DFT results

Formula, Symmetry, System, Theory, Result
FeV₂, #164, -, LDA, average volume per atom 11.4 Å^3/atom
Cd₂OSe, #156, at 1 GPa, PBEsol, minimum optical phonon frequency ω_min at the Γ point (imaginary modes negative) 29.09 1/cm
VLuBa₂O₆, #225, in the unit cell of Ba₂ScVO₆, mBJ, computed minimum direct energy gap 2.511 eV
Zn₂Ti₆As, #189, -, OFR2, average DOS within approximately ±0.2 eV of the Fermi level 0.917 states/eV per atom